Calculated properties

Task: estimate the DFT-LDA result for orthorhombic KPS3 in Immm.
Answer: average volume per atom 23.0 Å3/atom

Task: estimate the r2SCAN meta-GGA result for ScHfRuNi in F-43m.
Answer: average volume per atom 16.2 Å3/atom